Computed values

* MgCo6P4 (space group P-6m2, no. 187): r2SCAN (remark: the magnetic order is undecided) net moment 0.2 μB/atom
* Pb2LaF7 (space group I4, no. 79): r2SCAN net moment 0.0 μB/atom
* Cu11Mg3Al19Te37 (space group P1, no. 1): r2SCAN net moment 0.0 μB/atom
* YAgPb (space group P-62m, no. 189): r2SCAN net moment 0.0 μB/atom
* Nb3GaN (space group Cmcm, no. 63): r2SCAN net moment 0.0 μB/atom
* K2YInO4 (space group P2/m, no. 10): r2SCAN net moment 0.0 μB/atom
* LaThB2C2 (space group C2/m, no. 12): r2SCAN net moment 0.0 μB/atom
* Mo5Ge3 (space group I4/mcm, no. 140): r2SCAN net moment 0.0 μB/atom
* SrNb2O3(PO4)2 (space group R32, no. 155): r2SCAN net moment 0.0 μB/atom
* Nb4CuSn2Si (space group I4/mcm): r2SCAN net moment 0.0 μB/atom
* sodium lanthanum disulfide (space group Cm, no. 8): r2SCAN net moment 0.0 μB/atom
* SrYSi4N7 (space group P63mc, no. 186): r2SCAN net moment 0.0 μB/atom
* KCaPO4 (space group P3m1): r2SCAN+rVV10 net moment 0.0 μB/atom
* Ti2AlC MAX phase (space group P63/mmc, no. 194): r2SCAN net moment 0.0 μB/atom
* monoclinic Ba2BiSbO6: r2SCAN net moment 0.0 μB/atom
* PaSiSe (space group P4/nmm, no. 129): r2SCAN (remark: the magnetic order is undecided) net moment 0.0 μB/atom
* La2MgIr (space group Fm-3m, no. 225): PBE net moment 0.0 μB/atom
* BaSi2 (space group P4332): PBE net moment 0.0 μB/atom
* Ta3BeB5 (space group P-62m): r2SCAN net moment 0.0 μB/atom
* ordered Tl3SbTe0.75S2.25 (space group R3, no. 146): HSE06+D3 net moment 0.0 μB/atom
* NiAs-type CuSn: r2SCAN net moment 0.0 μB/atom
* In2ZrI6 (space group P21/c): r2SCAN+rVV10 net moment 0.0 μB/atom
* BeAl2O4 (space group Fd-3m): r2SCAN net moment 0.0 μB/atom
* Rb2Li4O3 (space group I4/mmm, no. 139): optB86b-vdW net moment 0.0 μB/atom
* LiLuO2 (space group R-3m, no. 166): r2SCAN net moment 0.0 μB/atom
* LaCuSe2 (space group P21/c, no. 14): r2SCAN net moment 0.0 μB/atom
* PdCuZn2 (space group Fm-3m, no. 225): r2SCAN net moment 0.0 μB/atom
* Cs2YbI4 (space group I4/mmm, no. 139): r2SCAN+rVV10 net moment 0.0 μB/atom
* CsIrP (space group P4/nmm, no. 129): vdW-DF3-opt2 net moment 0.0 μB/atom
* HfAu3 (space group P63/mmc, no. 194): r2SCAN net moment 0.0 μB/atom
* Heusler Pd2ZrAl (space group Fm-3m, no. 225): r2SCAN net moment 0.0 μB/atom
* Rb2PtAs2 (space group Cmcm, no. 63): r2SCAN+rVV10 net moment 0.0 μB/atom